{"formula": "ZrGe", "sg": "Pnma", "xc": "r2SCAN", "D_calc [g/cm^3]": 7.23, "E_hull (compound itself excluded from the hull) [meV/atom]": -27, "atomization energy per atom [eV atom⁻¹]": 5.65, "D(E_F) [per eV per atom]": 0.17}